| formula | space group | system | theory | result |
|---|---|---|---|---|
| fluorite-type PtAl$_{2}$ | - | Pd$_{Pt}$ defect, 1 out of 8 | vdW-DF3-opt1 | DOS within ~0.4 eV of E$_{F}$ 0.387 states/eV per atom |
| Ti$_{2}$WMoTe$_{8}$ | Pmm2 | Ta$_{Mo}$ defect, 1 out of 4 | LDA | DOS within ~0.4 eV of E$_{F}$ 0.764 states/eV per atom |
| InLaGa | P-62m | - | r2SCAN | DOS within ~0.4 eV of E$_{F}$ 0.525 states/eV per atom |
| Hf$_{5}$CdSi$_{4}$ | P4/m | pair arrangement: intermediate | HISS | DOS within ~0.4 eV of E$_{F}$ 0.304 states/eV per atom |
| Pd$_{7}$Cu$_{2}$ | P-31m | Zn$_{Cu}$ defect, with 25% zinc | LDA (VWN) | DOS within ~0.4 eV of E$_{F}$ 1.208 states/eV per atom |
| Fe$_{10}$CoNi | P-1 | - | HISS | DOS within ~0.4 eV of E$_{F}$ 0.282 states/eV per atom; spin polarisation near the Fermi level -31.93 %; max. atomic spin moment m$_{s}$ 3.115 μB |
| Ta$_{4}$V$_{2}$C$_{3}$ | P3m1 | neutral Vac$_{V}$ defect (site 1 of 2), 36-atom simulation cell | HSE06 | DOS within ~0.4 eV of E$_{F}$ 0.291 states/eV per atom |
| Ga4AlN2As3 | R3m | neutral As vacancy (site 2 of 3), 30-atom cell | vdW-DF | DOS within ~0.4 eV of E$_{F}$ 0.162 states/eV per atom |
| Ni3Zn3Ga | R-3m | Si substituting for Ga, 1 in 4 | r2SCAN | DOS within ~0.4 eV of E$_{F}$ 0.436 states/eV per atom |
| Y$_{6}$As$_{2}$PTe$_{3}$ | P-1 | Cl$_{Te}$ defect (site 2 of 2), 1 out of 9 | LDA | DOS within ~0.4 eV of E$_{F}$ 0.372 states/eV per atom |
| TiMoN$_{2}$ | P6$_{3}$/mmc | neutral Ti$_{Mo}$ defect, 32-atom simulation cell | rSCAN | DOS within ~0.4 eV of E$_{F}$ 0.428 states/eV per atom |
| Zr5TiN6 | P-3m1 | - | r2SCAN+SOC | DOS within ~0.4 eV of E$_{F}$ 0.331 states/eV per atom |
| Zr5Mo | P4/mmm | Mn substituting for Zr (next to 4 Mo and 9 Zr), 1 in 20 | r2SCAN+rVV10 | DOS within ~0.4 eV of E$_{F}$ 1.249 states/eV per atom; spin polarisation near the Fermi level 1.18 %; total spin magnetic moment of the cell 1.418 μB; max. atomic spin moment m$_{s}$ 3.709 μB |
| Ca$_{2}$YCu$_{9}$ | C2/m | neutral V$_{Ca}$ defect, 36-atom simulation cell | r2SCAN+SOC | DOS within ~0.4 eV of E$_{F}$ 0.430 states/eV per atom |
| Y2Cu3GaGe4 | C222 | Li substituting for Cu (4-fold site), 1 in 9 | optPBE-vdW | DOS within ~0.4 eV of E$_{F}$ 0.234 states/eV per atom |
| Mn$_{4}$AlZn$_{3}$ | I4/mmm | - | PBEsol | DOS within ~0.4 eV of E$_{F}$ 0.690 states/eV per atom; spin polarisation near the Fermi level -27.32 %; G$_{VRH}$ 71.24 GPa; Young's modulus (Voigt–Reuss–Hill average) 181.1 GPa; maximum zone-centre vibrational frequency of the computational cell 343.1 cm⁻¹; max. atomic spin moment m$_{s}$ 2.689 μB |
| NiAgCu2In2 | P3m1 | Au substituting for Ag, 1 in 6 | HSE06 | DOS within ~0.4 eV of E$_{F}$ 0.256 states/eV per atom |
| Lu$_{3}$TlC | Pm-3m | Sr$_{Lu}$ defect, 1 out of 24 | HSE06 | DOS within ~0.4 eV of E$_{F}$ 0.204 states/eV per atom |
| BaZnIn$_{6}$ | P4/mmm | neutral Ba$_{i}$ defect, 32-atom simulation cell | HSE12s | DOS within ~0.4 eV of E$_{F}$ 0.295 states/eV per atom |
| Mn2FeGe3 | Cmmm | - | r2SCAN | DOS within ~0.4 eV of E$_{F}$ 0.435 states/eV per atom; spin polarisation near the Fermi level -3.37 %; max. atomic spin moment m$_{s}$ 2.511 μB |
| Ti$_{4}$O$_{5}$ | I4/m | Cd$_{Ti}$ defect, 1 out of 16 | MGGAC | DOS within ~0.4 eV of E$_{F}$ 0.381 states/eV per atom |
| CuMn2Ge2 | P2/c | As substituting for Ge (6-fold site), 1 in 12 | HSE06 | DOS within ~0.4 eV of E$_{F}$ 0.295 states/eV per atom; spin polarisation near the Fermi level 2.25 %; total spin magnetic moment of the cell 33.33 μB; max. atomic spin moment m$_{s}$ 3.382 μB |
| Mg4Ag4Zn7Ga | C2 | far pair | HSE06 | DOS within ~0.4 eV of E$_{F}$ 0.251 states/eV per atom |
| ScHfZr$_{2}$N$_{4}$ | P2/m | neutral V$_{Sc}$ defect, 32-atom simulation cell | BEEF-vdW | DOS within ~0.4 eV of E$_{F}$ 0.260 states/eV per atom |